Calculated properties

CoIn5Y (space group #123) | r2SCAN meta-GGA | volume-specific absorption cross-section σ_abs/V of a small sphere in H₂O (400–700 nm) 11 μm²/μm³ | volume-specific absorption cross-section σ_abs/V of a small sphere in H₂O (700–1350 nm) 4.6 μm²/μm³
AgInZr (space group #194) | r2SCAN meta-GGA | volume-specific absorption cross-section σ_abs/V of a small sphere in H₂O (400–700 nm) 17 μm²/μm³ | volume-specific absorption cross-section σ_abs/V of a small sphere in H₂O (700–1350 nm) 4.3 μm²/μm³